First-principles data

Task: estimate the transition-state theory on HSE06-D3(BJ)//r2SCAN+rVV10 with a CCSD(T) cluster correction result for the etch step (*O)3Si(OH) + HF(g) + NH3(g) → (*O)2SiF(OH) + *OH + NH3(g) (HF breaking the Si-O back bond, with NH3 as the proton's relay) on α-quartz SiO2(10-10) at 7.6 vicinal silanol groups/nm² (1.31 nm² cell) (remark: r2SCAN+rVV10 missed its lab check on barriers; a higher saddle may lie on the way; a proton is already shared or passed in the adsorbed state; the products lie above the transition state).
Answer: log10 of the rate constant of crossing the barrier in s⁻¹ (from the adsorbed state, 25 °C) -18.1, log10 of the rate constant of crossing the barrier in s⁻¹ (from the adsorbed state, 250 °C) -4.7 and log10 of the rate constant of crossing the barrier in s⁻¹ (from the adsorbed state, 600 °C) 2.5